Calculated properties

Compound & Space group & System & Method & Remark & Result \\
\hline
TiCu2Al & P6_3/mmc, no. 194 & (10-10) surface, t_film = 3.5 Å & r²SCAN & - & work function 3.80 eV \\
Sb2Te5 & C2/m & sheet, 1 layer & HISS+SOC & - & computed smallest direct gap 1.427 eV \\
Ge5Si2C & Cmm2, no. 35 & neutral carbon-site vacancy, 32-atom host supercell, chemical potentials taken from the elemental phases & PBEsol & doubtful: a label or description may not fit the structure that was computed & formation energy -0.87 eV \\
In5GaSe6 & Cm, no. 8 & - & SCAN0 & - & computed band gap 2.00 eV \\
GaS & R-3m, no. 166 & sulfur-site aluminum, 1 in every 26 substituted & r²SCAN & doubtful: it includes the strain energy of another functional's geometry & substitution energy 4.41 eV \\
SrPt2ZnGe & - & slab cut parallel to the (100) plane, ≈9-Å-thick layer with the outermost Pt substituted by Ni, indices in the ordered crystal's lattice basis & r²SCAN & - & work function 3.47 eV \\
Ga4AlN2P3 & R3m, no. 160 & - & r2SCAN+SOC & - & density of states within about 0.2 eV of the Fermi level 0.040 states/eV per atom \\
ordered YSc1.5Al0.5N3 & Pm, no. 6 & neutral yttrium-site vacancy (site 1 of 2), 24-atom host supercell, chemical potentials taken from the elemental phases & mBEEF & doubtful: it includes the strain energy of another functional's geometry & formation energy 8.63 eV \\
Nb3MoCoNiCu2 & Pmm2 & - & r²SCAN & - & computed band gap 0.00 eV \\
HoOH & F-43m, no. 216 & - & HSE06 & - & magnetic moment 1.33 μB per atom \\
ordered Cd0.5Zn0.5Te & P1, no. 1 & neutral cadmium-site vacancy (site 4 of 4), 32-atom host supercell, chemical potentials taken from the elemental phases & BEEF-vdW & doubtful: it includes the strain energy of another functional's geometry & formation energy 1.99 eV \\
Mn7Fe & Fm-3m, no. 225 & neutral manganese-site vacancy (next to 12 Mn), 32-site supercell & r²SCAN & doubtful & net spin moment of the cell 114.5 μB \\
ZrCu3 & P63/mmc & (0001) surface, 6.3 Å film & WC & - & density of states within about 0.2 eV of the Fermi level 0.958 states/eV per atom \\
MnCo5 & P4/mmm, no. 123 & (101) surface, t_film = 9.5 Å & PBEsol & doubtful & work function 4.59 eV \\
ordered TiW0.5Mo0.5Te4 & P-6m2, no. 187 & tungsten-site chromium, 1 in every 4 substituted & HSE06 & - & net spin moment of the cell 0.034 μB; largest spin moment on one atom 3.147 μB \\
Pd7Cu4Ga & P-3m1, no. 164 & - & r²SCAN & - & volume 13.7 Å³ per atom \\